* Ti2NbCN2 [I4mm], at the lattice parameters of Hf2NbCN2: GGA-PBEsol mean distance to the nearest neighbour 2.166 Å, mean distance from the Ti site to its 6 nearest neighbours 2.242 Å
* ordered Ba0.5Sr0.5Zr0.5Ti0.5O3 [Pmmm], ε = -2.4% along [010], all other strain components zero: GGA-PBE mean distance to the nearest neighbour 2.157 Å, shortest distance from Sr to its first shell of neighbours 2.816 Å, longest distance from Sr to its first shell of neighbours 2.887 Å
* Pb3Ge5 [P3m1], on the lattice of Sn3Ge5: GGA-PBEsol mean distance to the nearest neighbour 2.558 Å, mean distance from the Pb site to its 4 nearest neighbours 2.751 Å
* AlB2N3 [Cm], +3.6% shear strain between [010] and [100]: rev-vdW-DF2 mean distance to the nearest neighbour 1.543 Å, shortest distance from B to its first shell of neighbours 1.480 Å, longest distance from B to its first shell of neighbours 1.493 Å
* AuInTeSe [R3m], on the lattice of AuBiTeSe: r²SCAN mean distance to the nearest neighbour 2.817 Å, mean distance from the In site to its 6 nearest neighbours 3.031 Å
* Nb2Pt3SSe9 [P3m1], at the lattice parameters of V2Pt3SSe9: PBE+D3(BJ) mean distance to the nearest neighbour 2.533 Å, mean distance from the Nb site to its 6 nearest neighbours 2.602 Å
* Fe3Ge [Pm-3m], -1.5% uniaxial strain along [110], other dimensions held: GGA-PBEsol mean distance to the nearest neighbour 2.505 Å, shortest distance from Fe to its first shell of neighbours 2.505 Å, longest distance from Fe to its first shell of neighbours 2.543 Å
* VNb2CN2 [P-6m2], at the lattice parameters of TaNb2CN2: r²SCAN mean distance to the nearest neighbour 2.212 Å, mean distance from the V site to its 6 nearest neighbours 2.164 Å
* ScRe6Ge6 [P6/mmm], at the lattice parameters of ScMn6Ge6: GGA-PBE mean distance to the nearest neighbour 2.519 Å, mean distance from the Re site to its 10 nearest neighbours 2.565 Å
* BiFe2AlO6 [R3], +1.2% shear, axes [1-100] and [0001]: GGA-PBE mean distance to the nearest neighbour 1.989 Å, shortest distance from Fe to its first shell of neighbours 1.943 Å, longest distance from Fe to its first shell of neighbours 2.234 Å
* HfZr2N3 [P-3m1], ε = +2.4% along [11-20], all other strain components zero: r²SCAN mean distance to the nearest neighbour 2.264 Å, shortest distance from Hf to its first shell of neighbours 2.233 Å, longest distance from Hf to its first shell of neighbours 2.274 Å
* Cs2SnI6 [Fm-3m], ε = +2% along [001], all other strain components zero: GGA-PBEsol mean distance to the nearest neighbour 3.143 Å, shortest distance from Sn to its first shell of neighbours 2.873 Å, longest distance from Sn to its first shell of neighbours 2.880 Å
* sanmartinite (ZnWO4), +1.5% shear, axes [100] and [010]: GGA-PBEsol mean distance to the nearest neighbour 1.879 Å, shortest distance from Zn to its first shell of neighbours 2.028 Å, longest distance from Zn to its first shell of neighbours 2.219 Å
* BaAg2Pb [R-3m], -3% uniaxial strain along [0001], other dimensions held: GGA-PBEsol mean distance to the nearest neighbour 2.998 Å, shortest distance from Ba to its first shell of neighbours 3.281 Å, longest distance from Ba to its first shell of neighbours 3.895 Å
* hexagonal antiperovskite NaBa3N, +4.5% shear, axes [0001] and [1-100]: r²SCAN mean distance to the nearest neighbour 3.029 Å
* SnZrF6, freestanding sheet, biaxial in-plane strain ε = -1%: GGA-PBE mean distance to the nearest neighbour 2.083 Å, height between the outermost atoms 4.488 Å, shortest distance from Zr to its first shell of neighbours 2.053 Å, longest distance from Zr to its first shell of neighbours 2.219 Å